Computed values

BH₃* + Cl* → BH₂* + HCl* on Ni(111)
functional: harmonic transition-state theory on RPBE//rev-vdW-DF2
remark: probably too high; only an estimate, as no saddle converged
log10 of the site-normalized forward rate constant in s⁻¹ at unit coverages, 200 °C: 1.3
log10 of the site-normalized forward rate constant in s⁻¹ at unit coverages, 300 °C: 4.0
log10 of the site-normalized forward rate constant in s⁻¹ at unit coverages, 400 °C: 5.9
log₁₀(k_−1/s⁻¹), reverse step, per site with θ = 1 for each reacting adsorbate, T = 300 °C: 12.6

acetic acid adsorbed on Si(100)-(2×1), with one H on each dimer atom, intact molecule, surface coverage 0.85 nm^-2
functional: r²SCAN+rVV10
remark: at best metastable, as a reacted form is lower in r2SCAN+rVV10
minimum non-bonding separation of adsorbate O from surface Si: 3.16 Å
largest Δr(C–O) upon adsorption: -0.010 Å
largest Δr(C–H) upon adsorption: 0.006 Å
largest C-C bond length change, adsorbed minus free molecule: -0.002 Å

gas-phase ion-pair formation e⁻ + SbH2(OMe) → SbH(OMe)⁺ + H⁻ + e⁻
functional: r²SCAN-D4//ωB97X-D3(BJ)
remark: not checked against measurements
thermochemical threshold at 0 K: 9.75 eV

the gas-phase ligand exchange BBr3 + AlCl3 → BBr2Cl + AlBrCl2
functional: CCSD(T)//ωB97X-D3(BJ)
remark: not checked against measurements; its basis overbinds saddles with such heavy atoms, so the barrier is probably too low
ΔH_TS (298 K, singlet, step 2 of 2, vs. separated reactants): -24.5 kJ/mol

Ir_i in amorphous Ta₅₀N₃₂O₁₈, relaxation started from the biggest holes in the network, averaged over sites
functional: r²SCAN
remark: a learned potential made the glass
atoms-in-molecules (AIM) charge on Ir at the saddle of the easiest diffusion jump: -1.14 e
Bader volume of Ir at the saddle point of the lowest-barrier hop: 23.3 Å3
local magnetic moment of Ir at the transition state of the lowest-barrier jump: 0.0 μB
minimum Ir–neighbour separation at the saddle point of the most facile hop: 2.22 Å

Ru (0001), bare, reaction AlEt3 → AlEt2* + Et* (AlEt3 = triethylaluminium) at a full inhibitor layer of (dimethylamino)trimethylsilane (bound by SiMe3(NMe2) → SiC5H14N* + ½ H2; 1.9 per nm²), less one molecule per cell,, 1.57 nm² supercell, gas pressure 10 Pa
functional: transition-state theory on rev-vdW-DF2//r²SCAN+rVV10
remark: not checked against measurements; other bonds change too; the product can fall back, so it assumes a further step that takes 1 s; with estimated vibrations
log10 of the net rate per site in s⁻¹ at 150 °C, ignoring competing reactions: 3.0
log10 of the net rate per site in s⁻¹ at 250 °C, ignoring competing reactions: 2.5
log10 of the net rate per site in s⁻¹ at 350 °C, ignoring competing reactions: 2.0

an O vacancy near the interface of amorphous Al2O3 on bixbyite In2O3(001), 1.9 Å into the amorphous Al2O3 from interface 1, total charge +1, reaction: H in the O vacancy → the vacancy + H on a nearby anion
functional: r²SCAN + transition-state theory with a kT/h prefactor
remark: one path at one site in one model; not checked against measurements
log10(k_f/s⁻¹) with zero-point energy correction at 125 °C: -15.0
log10(k_f/s⁻¹) with zero-point energy correction at 400 °C: -3.3

amorphous InGaZnO4 (cooled at 3 K/ps), O atom (bonded to 1 Ga and 2 Zn; 1.73 Å from the defect) at interstitial H (charge +1; as a hydroxyl; nearest metals Ga at 2.3 Å, Zn at 2.4 Å, Zn at 2.5 Å, Ga at 2.6 Å and Zn at 3.2 Å)
functional: r²SCAN
remark: such values missed their lab check; a learned potential made the glass
NQCC C_Q for ¹⁷O: 4.33 MHz
asymmetry η_Q of the quadrupole coupling tensor: 0.66

Ru_4 on clean monoclinic HfO₂(1̄11), lowest-energy structure found, unreacted with the surface
functional: GGA-PBEsol
remark: the same calculation in r2SCAN+rVV10 missed its lab check
formation energy per atom relative to the bulk metal: 2.90 eV
mean adsorption energy per atom relative to free atoms (positive = exothermic): 4.87 eV
fragmentation energy into adsorbed clusters of 2 and 2 atoms: 2.62 eV

aqueous [Cu(NH3)3(H2O)2]²⁺, square pyramidal, doublet
functional: B3LYP-D4/C-PCM with 12 explicit outer waters
avg. d(Cu–NH3): 2.028 Å
mean Cu–O(H2O) bond length: 2.202 Å
total number of HBs donated to the outer solvating waters: 9
hydrogen-bond number N_HB (donor: outer waters, acceptor: solute): 2

α-aluminum(III) oxide, Sb substitutional on Al, charge -1, spin 1/2, about C3 symmetry, nucleus: Al with 6 O at 1.88 to 2.00 Å, 3.17 Å from the atom with the most spin
functional: DD-PBE0 on HSE06 geometries
remark: the isotropic part lacks core polarization
²⁷Al Fermi contact coupling A_iso: -5.61 MHz
²⁷Al anisotropic hyperfine constant b (A∥ = a + 2b): 1.77 MHz

Al(CH₃)₂BrCl* dissociation into Al(CH₃)BrCl* and CH₃* on the Al/Sc-terminated Al₃Sc(111) surface
functional: r²SCAN+rVV10//rev-vdW-DF2
remark: the same calculation in rev-vdW-DF2 missed its lab check; only an estimate, as no saddle converged
activation energy from the adsorbed reactant: 0.62 eV